formula  symmetry  case  functional  remark  substitution energy [eV]
BiSbSe2Te  R3m, No. 160  point defect As(Te), sublattice concentration 1/7  r2SCAN+D4  doubtful: it includes the strain energy of another functional's geometry  0.85
KNa4Cl5  C2/m, No. 12  point defect Cd(Na) (site 1 of 2), sublattice concentration 1/12  SCAN  doubtful: it includes the strain energy of another functional's geometry  3.47
rutile-type SiO2  -  point defect P(O), sublattice concentration 1/16  DFT-r2SCAN  doubtful  10.27
MoSi2C3  P3m1, No. 156  point defect P(Si) (site 2 of 4), sublattice concentration 1/16  PET-OMat-S (machine-learned potential)  -  0.28
AgAlTe2  Pm, No. 6  point defect Ni(Ag) (site 2 of 4), sublattice concentration 1/8  DFT-PBEsol  -  -0.59
SiGe7  Cmm2, No. 35  point defect P(Ge) (site 4 of 4), -1% (110) epitaxial strain, dopant fraction 1/28  PET-OMat-S (machine-learned potential)  -  0.10
GeSi7  R3m, No. 160  point defect P(Ge), sublattice concentration 1/4  DFT (LDA)  doubtful: it includes the strain energy of another functional's geometry  0.06
WB4  Immm, No. 71  point defect Mo(W), +1.5% (001) epitaxial strain, dopant fraction 1/6  DFT-PBEsol  -  -0.26
TiNbCN  R3m, No. 160  point defect Mo(Ti), sublattice concentration 1/7  DFT-PBE  -  2.37
B20 CoGe  -  point defect Ru(Co), sublattice concentration 1/16  DFT-PBE  -  0.02
aurostibite (AuSb2)  -  point defect Pt(Au), sublattice concentration 1/8  DFT-r2SCAN  -  -1.26
Al6PAs3Sb2  P1, No. 1  point defect Ge(As) (site 3 of 3), sublattice concentration 1/6  DFT-PBEsol  doubtful: it includes the strain energy of another functional's geometry  1.42
Be4ReGa  F-43m  Zn substituting for Ga, 1 in 4  WC  doubtful: it includes the strain energy of another functional's geometry  0.13
Mo6InSe8 Chevrel phase  -  point defect B(Se) (3-fold site), sublattice concentration 1/16  SevenNet-l3i5 (machine-learned potential)  -  2.21
InGaAlN3  Imm2  Cd substituting for In, 1 in 5  DFT-PBEsol  -  2.12
BaNbO3  P63/mmc  La substituting for Ba (site 1 of 2), 1 in 6  DFT (LDA)  -  0.17
MgNi4S8  R-3m, No. 166  point defect Sn(Ni) (site 2 of 2), sublattice concentration 1/8  DFT-r2SCAN  doubtful: it includes the strain energy of another functional's geometry  -0.34
CdMgBr2I2  Pmm2  Te substituting for I (next to 2 Cd), 1 in 8  r2SCAN+D3(BJ)  doubtful: it includes the strain energy of another functional's geometry  1.79
cubic SiP2  -  point defect B(P), sublattice concentration 1/16  DFT (LDA)  -  1.85
zinc-blende GaN  F-43m  S substituting for N, 1 in 16  DFT-PBE  doubtful: it includes the strain energy of another functional's geometry  1.55
S  P3221, No. 154  point defect Se(S), sublattice concentration 1/27  DFT-PBE  -  0.08
Bi2Sb2STe5  Cm, No. 8  point defect Ge(Sb) (site 1 of 2), sublattice concentration 1/6  PBE+D3(BJ)  -  0.32
Hf2Zr2N3  R3m, No. 160  point defect Nb(Hf) (6-fold site), sublattice concentration 1/8  PET-OMAD-S (machine-learned potential)  -  1.32
Mo2SSe3  P3m1, No. 156  point defect Sb(Mo) (next to 6 Se), sublattice concentration 1/8  DFT (LDA)  doubtful: it includes the strain energy of another functional's geometry  5.13